Formula; Symmetry; expt.; Functional; Result
SrAg6Si2; P4/mmm; -; DFT (r2SCAN); "density 7.69 g cm⁻³; energy relative to competing phases 26 meV/atom; cohesive energy per atom 3.30 eV atom⁻¹; D(EF) 0.27 per eV per atom"
PrCu4Al8; I4/mmm; -; DFT (r2SCAN); "density 5.09 g cm⁻³; energy relative to competing phases 1 meV/atom; D(EF) 0.24 per eV per atom"
Ca2ZnN2; I4/mmm; -; r2SCAN+rVV10; "density 3.65 g cm⁻³; energy relative to competing phases -113 meV/atom; cohesive energy per atom 4.05 eV atom⁻¹"
BaUO4; Pbcm; density 7.56 g/cm³ (orthorhombic, 298 K); DFT (r2SCAN); "density 7.49 g cm⁻³; energy relative to competing phases -70 meV/atom; cohesive energy per atom 6.59 eV atom⁻¹"
ScSnH; P-6m2; -; DFT (r2SCAN); "density 5.60 g cm⁻³; energy relative to competing phases -4 meV/atom; cohesive energy per atom 3.82 eV atom⁻¹; D(EF) 0.22 per eV per atom"
Cs2NaGaF6; R-3m; -; r2SCAN+rVV10; "density 4.77 g cm⁻³; energy relative to competing phases -37 meV/atom; cohesive energy per atom 4.23 eV atom⁻¹"
Mo31O45(SeO3); R3; -; r2SCAN+U; "density 6.56 g cm⁻³; energy relative to competing phases 60 meV/atom"
Ti2NF2; P-3m1; -; DFT (r2SCAN); "density 4.36 g cm⁻³; cohesive energy per atom 5.90 eV atom⁻¹; D(EF) 0.261 per eV per atom"
Al2TeS5; P1; -; r2SCAN+rVV10; "density 2.79 g cm⁻³; energy relative to competing phases 84 meV/atom; cohesive energy per atom 3.88 eV atom⁻¹"
NiZr3N3; P4/mmm; -; DFT (r2SCAN); "density 7.33 g cm⁻³; energy relative to competing phases 19 meV/atom; cohesive energy per atom 6.80 eV atom⁻¹; D(EF) 0.23 per eV per atom"
CaRh2O4; Pnma; -; DFT (r2SCAN); "density 6.79 g cm⁻³; energy relative to competing phases -45 meV/atom; cohesive energy per atom 5.12 eV atom⁻¹"
Bi2MgO4; C2/m; -; r2SCAN+rVV10; "density 8.17 g cm⁻³; energy relative to competing phases 52 meV/atom; cohesive energy per atom 4.39 eV atom⁻¹"